Simulation summary

substitutional Cu on Ru sites at the RuAl(110)/O-terminated α-quartz SiO2(0001) coincidence interface, substituting on the most compressed Ru site, one solute atom per 1.26 nm², matched at 10:6 surface cells, rotated by 0°, SiO2 strained by 1.1% and -1%; r²SCAN (remark: not checked against measurements; an idealized interface, with no sites tried inside the SiO2; the partner has distorted; may not be fully relaxed; the host has moments that may be an artifact; the interface was relaxed in a higher electronic state); segregation energy from substitutional solution in the RuAl bulk (negative when the solute is bound): 0.04 eV
Co in place of Al at the Σ = 7 (321) symmetric tilt grain boundary (tilt axis [-111]) in CsCl-type RuAl, solute swapped for an Al atom 1.3 Å from the plane of the boundary, one per 1.00 nm² of boundary area; r²SCAN (remark: not checked against measurements); segregation energy from substitutional solution in the RuAl bulk (negative when the solute is bound): -0.15 eV